At the LAK on r2SCAN geometries level, an O atom (bonded to 1 In and 3 Zn; 2.82 Å from the defect) at interstitial H (charge +1; as a hydroxyl; nearest metals In at 2.6 Å, In at 2.7 Å, Zn at 2.7 Å, Zn at 2.8 Å and Zn at 3.0 Å) in a-InGaZnO (In:Ga:Zn = 2:1:2) (remark: such values missed their lab check; a learned potential made the glass) shows a C_Q(¹⁷O) of -2.97 MHz. According to r²SCAN, an In atom (neighbours O at 2.07, 2.09, 2.18 and 2.27 Å; H at 1.79 Å; nearest metal Ga at 3.04 Å; 1.79 Å from the defect) at interstitial H (charge -1; as H on metal; nearest metals In at 1.8 Å, In at 2.1 Å, Ga at 2.9 Å, In at 3.0 Å and Ga at 3.4 Å) in a-InGaZnO (In:Ga:Zn = 2:3:1) (remark: such values missed their lab check, which had only other elements; a learned potential made the glass; usually not the lowest form at this charge) has a ¹¹⁵In quadrupole coupling C_Q (eQV_zz/h) of 353 MHz and an electric field gradient asymmetry parameter of 0.35. At the scalar-relativistic r2SCAN level, a single gas-phase pair of neutral Zr and Tc atoms (pair potential normalized to the Coulomb repulsion of the bare nuclei, lowest electronic state obtained) (remark: not checked against measurements; r2SCAN's free Zr atom has a configuration that isn't the lowest in CCSD(T); r2SCAN's free Tc atom has a configuration that isn't the lowest in CCSD(T)) shows a φ(r = 1 Å) of 0.00724, a φ(r = 1.1 Å) of 0.00470, a φ(r = 1.2 Å) of 0.00298, a φ(r = 1.3 Å) of 0.00181, a φ(r = 1.4 Å) of 0.000999 and a φ(r = 1.5 Å) of 0.000454. At the r2SCAN + one-dimensional multiphonon theory with HSE06 coupling level, P on O's site in monoclinic HfO2 [P21/c] (on the O site with 3 Hf neighbours at a mean 2.08 Å, net spin 0 μB at charge +1 and 1 μB at charge 0) (remark: it has rearranged away from the named sites; a lower electronic state was found; one charge is never the lowest (negative U); the carrier changes its orbital on the way; the host also self-traps holes; such values missed their lab check badly, and real capture can be far faster) shows a direct NMP hole capture cross section, 300 K, charge state 0 of 9.9e-19 cm².